r2SCAN on r2SCAN+rVV10 geometries gives an S atom (bonded to 3 Ru of the surface) of reacted COS (split into CO (on Ru) and S (on Ru)) on O-precovered Ru(0001) (0.25 ML, hcp sites, 2×2) (coverage 0.99 per nm²) (remark: other products may be lower) a net Bader charge of the sulfur atom in the ground state of -0.34 e, an atoms-in-molecules (AIM) charge on S with the core vacancy present and its charge counted of -0.35 e and a gain in QTAIM electron population of the adsorbate due to the core hole (exaggerates the charge transfer) of 1.02.

r²SCAN gives the complex formed by the W vacancy and a substitutional C impurity at the S site in 2H-WS2 (2H polytype, at the measured lattice, charge -2, atom: S with 1 C at 1.79 Å and 2 W at 2.42 to 2.43 Å, 1.8 Å from the defect) a net Bader charge on S in the ground state of -0.26 e and a S Bader charge variation ΔQ with respect to the perfect lattice of 0.43 e.